Calculated properties

With MS2, we obtain for the (110) facet of tetragonal BeGeAs2 (space group I-42d) (7.6 Å thick) an electron affinity of 4.72 eV. Calculations on a Te atom occupying a Se lattice site (TeSe) (3-fold site) in rhombohedral LaZr4Se8 (space group R-3m) (1 of 16 replaced) with r2SCAN+SOC yield a density of states within about 0.4 eV of the Fermi level of 0.430 states/eV per atom. With GGA-PBEsol, we obtain for the (110) facet of monoclinic Tl2ZrBr6 (space group C2/m) (11.9 Å thick) (remark: doubtful: the cells may differ in a second way, such as a distortion that only some of them made, so their differences needn't come from the stated change) an ionization energy of 6.60 eV. Calculations on the (100) surface of BaCrO4 (space group Pnma) (13.5 Å film) with rev-vdW-DF2 (remark: doubtful: it includes the strain energy of another functional's geometry) yield a surface energy of 0.67 J/m². With MACE-MPA-0 (machine-learned potential), we obtain for tetragonal CoAgAl (space group I4mm) a formation energy of -0.08 eV per atom. With HSE06, we obtain for the (101) facet of tetragonal Ti5RhSb2 (space group I4/mcm) (4.6 Å thick) (remark: doubtful: it includes the strain energy of another functional's geometry) a surface energy of 1.50 J/m². With rev-vdW-DF2, we obtain for an isolated sheet of monoclinic ordered In0.75Ga0.25Se0.5S0.5 (space group Pm) (1L nanosheet) (remark: doubtful) an ionization energy of 6.37 eV. Calculations on the (100) facet of tetragonal ordered Zr0.5Ti1.5Ge (space group I4mm) (7.4 Å thick) with BEEF-vdW (remark: doubtful: it includes the strain energy of another functional's geometry) yield a surface energy of 2.04 J/m². Calculations on the (11-20) facet of hexagonal Mo4InGeC2 (space group P-6m2) (7.8 Å thick) with GGA-PBEsol yield a work function of 4.29 eV. With HSE06, we obtain for the (100) facet of tetragonal Fe3Co (space group P4/nmm) (7.0 Å thick) a calculated band gap of 0.00 eV. Calculations on Zn substituting for Mg in Mg2ScPd2 (space group P-3m1) (1 in 12) with r²SCAN yield a density of states within about 0.4 eV of the Fermi level of 0.523 states/eV per atom. With LDA, we obtain for a Zr atom occupying a Sc lattice site (ZrSc) in orthorhombic ScFe2CP (space group Cmcm) (1 of 6 replaced) (remark: doubtful: it includes the strain energy of another functional's geometry) a substitution energy of 0.01 eV. With PET-OMat-S (machine-learned potential), we obtain for CoVO4 (space group C2/m) a lowest optical phonon at the zone centre (negative if imaginary) of 142.3 cm⁻¹. Calculations on orthorhombic MnRu3 (space group Pmmn) with PET-OMat-S (machine-learned potential) yield a volume of 13.1 Å³ per atom. With r²SCAN, we obtain for the (100) facet of tetragonal EuRh2Ge2 (space group I4/mmm) (4.1 Å thick) a magnetic moment of 1.38 μB per atom. Calculations on monoclinic Cu2HfSSe2 (space group C2/m) with GGA-PBEsol yield a formation energy of -0.79 eV per atom.